compound; system; method; remark; gallium-71 quadrupolar coupling C_Q [MHz]
amorphous InGaZnO4 (a-InGaZnO4); "Ga atom (bonded to 4 O; 3.19 Å from the defect) at an O vacancy (charge 0; the missing O was bonded to 1 In, 1 Ga and 1 Zn; nearest metals Ga at 1.8 Å, In at 2.1 Å, Zn at 2.4 Å, Ga at 2.8 Å and Ga at 3.2 Å)"; LAK on r²SCAN geometries; "such values missed their lab check; a learned potential made the glass; it may ionize in a larger cell"; -18.8